First-principles data

CaYAgTe3 (space group Cmcm); r2SCAN+rVV10; n(Ag 4d) per atom summed over filled states: 9.9; mean energy of the filled silver 4d states measured from the valence band edge: -4.62 eV; n(Y 4d) per atom summed over filled states: 1.9; n(Te 5s) per atom summed over filled states: 1.8; mean energy of the filled tellurium 5s states measured from the valence band edge: -11.06 eV; n(Te 5p) per atom summed over filled states: 4.9
Au1 Ca1 Zn2 (space group Cmcm, #63); DFT-r2SCAN; n(Au 5d) per atom summed over filled states: 9.8; occupied Au 5d band centre relative to E_F: -4.97 eV; n(Zn 3d) per atom summed over filled states: 10; occupied Zn 3d band centre relative to E_F: -7.49 eV
Cu2 Mg3 Pd1 (space group P-3m1, #164); DFT-r2SCAN; n(Pd 4d) per atom summed over filled states: 9.7; occupied Pd 4d band centre relative to E_F: -3.30 eV; n(Cu 3d) per atom summed over filled states: 9.9; occupied Cu 3d band centre relative to E_F: -3.11 eV
C5H7N3O2S (space group P2_1/c, #14); r2SCAN+rVV10; n(C 2p) per atom summed over filled states: 2.7; mean energy of the filled carbon 2p states measured from the valence band edge: -5.64 eV; n(H 1s) per atom summed over filled states: 0.6; mean energy of the filled hydrogen 1s states measured from the valence band edge: -5.86 eV; n(O 2p) per atom summed over filled states: 4.4; mean energy of the filled oxygen 2p states measured from the valence band edge: -3.84 eV
Au1 Cl2 Cs4 I1 (space group I4/mmm, #139); r2SCAN+rVV10; n(Cs 5p) per atom summed over filled states: 6.0; mean energy of the filled cesium 5p states measured from the valence band edge: -7.47 eV; n(Au 5d) per atom summed over filled states: 10; mean energy of the filled gold 5d states measured from the valence band edge: -1.36 eV; n(I 5p) per atom summed over filled states: 5.7; mean energy of the filled iodine 5p states measured from the valence band edge: -1.28 eV
BiSn4Te3 (space group I4/mmm); r2SCAN+rVV10; n(Sn 5p) per atom summed over filled states: 2.1; n(Te 5s) per atom summed over filled states: 1.8; occupied Te 5s band centre relative to E_F: -11.51 eV; n(Te 5p) per atom summed over filled states: 4.3; occupied Te 5p band centre relative to E_F: -3.06 eV
Ca1 Ir1 Pt1 Si2 (space group I-4m2, #119); DFT-r2SCAN; n(Ir 5d) per atom summed over filled states: 8.2; occupied Ir 5d band centre relative to E_F: -3.78 eV; n(Pt 5d) per atom summed over filled states: 9.0; occupied Pt 5d band centre relative to E_F: -4.94 eV; n(Si 3p) per atom summed over filled states: 3.1; occupied Si 3p band centre relative to E_F: -4.52 eV
Au6 Ga1 Sb2 (space group C2/m, #12); DFT-r2SCAN; n(Sb 5s) per atom summed over filled states: 1.8; occupied Sb 5s band centre relative to E_F: -9.25 eV; n(Sb 5p) per atom summed over filled states: 3.3; occupied Sb 5p band centre relative to E_F: -3.53 eV
Pd8AuIn2 (space group C2/m); DFT-r2SCAN; n(Pd 4d) per atom summed over filled states: 9.4; occupied Pd 4d band centre relative to E_F: -2.44 eV; n(Au 5d) per atom summed over filled states: 9.7; occupied Au 5d band centre relative to E_F: -4.05 eV; n(In 5s) per atom summed over filled states: 1.0; occupied In 5s band centre relative to E_F: -6.40 eV
Au3 V2 (space group P4/nmm, #129); DFT-r2SCAN; n(V 3d) per atom summed over filled states: 3.9; occupied V 3d band centre relative to E_F: -1.68 eV; n(Au 5d) per atom summed over filled states: 9.6; occupied Au 5d band centre relative to E_F: -5.16 eV
C2H7N7O (space group P2_1/c, #14); r2SCAN+rVV10; n(C 2p) per atom summed over filled states: 1.8; mean energy of the filled carbon 2p states measured from the valence band edge: -6.40 eV; n(H 1s) per atom summed over filled states: 0.5; mean energy of the filled hydrogen 1s states measured from the valence band edge: -7.87 eV; n(O 2p) per atom summed over filled states: 4.8; mean energy of the filled oxygen 2p states measured from the valence band edge: -3.08 eV
As2 In1 K1 Sr1 (space group C2/m, #12); r2SCAN+rVV10; n(K 3p) per atom summed over filled states: 6.0; mean energy of the filled potassium 3p states measured from the valence band edge: -14.52 eV; n(In 5s) per atom summed over filled states: 1.1; mean energy of the filled indium 5s states measured from the valence band edge: -5.70 eV; n(In 5p) per atom summed over filled states: 1.8; n(As 4s) per atom summed over filled states: 1.7
Bi1 Sc4 Te3 (space group I4/mmm, #139); r2SCAN+rVV10; n(Bi 6s) per atom summed over filled states: 1.7; occupied Bi 6s band centre relative to E_F: -11.74 eV; n(Bi 6p) per atom summed over filled states: 4.1; occupied Bi 6p band centre relative to E_F: -3.11 eV; n(Sc 3d) per atom summed over filled states: 1.9; occupied Sc 3d band centre relative to E_F: -2.79 eV
In4 La5 Pt2 (space group Pbam, #55); DFT-r2SCAN; n(La 5d) per atom summed over filled states: 2.1; occupied La 5d band centre relative to E_F: -2.19 eV; n(La 4f) per atom summed over filled states: 0.2; occupied La 4f band centre relative to E_F: -1.70 eV; n(Pt 5d) per atom summed over filled states: 8.9; occupied Pt 5d band centre relative to E_F: -3.49 eV
Ag1 Sc1 Sr1 Te3 (space group Cmcm, #63); r2SCAN+rVV10; n(Ag 4d) per atom summed over filled states: 9.9; mean energy of the filled silver 4d states measured from the valence band edge: -4.79 eV; n(Sc 3d) per atom summed over filled states: 1.7; mean energy of the filled scandium 3d states measured from the valence band edge: -2.52 eV; n(Te 5s) per atom summed over filled states: 1.8; mean energy of the filled tellurium 5s states measured from the valence band edge: -11.22 eV
Ga4 Sc2 Zr1 (space group Immm, #71); DFT-r2SCAN; n(Ga 4p) per atom summed over filled states: 2.5; occupied Ga 4p band centre relative to E_F: -2.85 eV